Computed values

* Mg2Au8Sn [Immm]: r2SCAN mean Bader effective charge QB of Mg 1.65 e, mean Bader effective charge QB of Au -0.52 e, mean Bader effective charge QB of Sn 0.89 e
* Y8Ag2Ga [C2/m]: r2SCAN mean Bader effective charge QB of Y 1.06 e, mean Bader effective charge QB of Ag -2.82 e, mean Bader effective charge QB of Ga -2.87 e
* wurtzite NH4F: r2SCAN+rVV10 mean Bader effective charge QB of N -1.28 e, mean Bader effective charge QB of H 0.52 e, mean Bader effective charge QB of F -0.82 e
* ZrMn3Pt12 [P4/mmm]: r2SCAN mean Bader effective charge QB of Zr 1.95 e, mean Bader effective charge QB of Mn 1.12 e, mean Bader effective charge QB of Pt -0.44 e
* RbCuInF6 [Imma]: r2SCAN+U mean Bader effective charge QB of Rb 0.94 e, mean Bader effective charge QB of Cu 1.48 e, mean Bader effective charge QB of In 2.19 e, mean Bader effective charge QB of F -0.77 e
* Zr2CO [C2/c]: r2SCAN mean Bader effective charge QB of Zr 1.88 e, mean Bader effective charge QB of C -2.24 e, mean Bader effective charge QB of O -1.51 e
* Ca8PdN4 [F-43m]: r2SCAN mean Bader effective charge QB of Ca 1.35 e, mean Bader effective charge QB of Pd -1.75 e, mean Bader effective charge QB of N -2.07 e
* CsK2CrF6 [P21/c]: r2SCAN+U mean Bader effective charge QB of Cs 0.93 e, mean Bader effective charge QB of K 0.90 e, mean Bader effective charge QB of Cr 2.05 e, mean Bader effective charge QB of F -0.79 e
* Mg2CuIn3 [Cmcm]: r2SCAN mean Bader effective charge QB of Mg 1.52 e, mean Bader effective charge QB of Cu -0.88 e, mean Bader effective charge QB of In -0.72 e
* PbHg2O4 [C2/m]: r2SCAN mean Bader effective charge QB of Pb 2.12 e, mean Bader effective charge QB of Hg 0.98 e, mean Bader effective charge QB of O -1.02 e
* alpha-Bi2O2(SeO3) [Aem2]: r2SCAN+rVV10 mean Bader effective charge QB of Bi 2.00 e, mean Bader effective charge QB of Se 2.04 e, mean Bader effective charge QB of O -1.21 e
* ZnV2O6 [C2/c]: r2SCAN mean Bader effective charge QB of Zn 1.48 e, mean Bader effective charge QB of V 2.30 e, mean Bader effective charge QB of O -1.01 e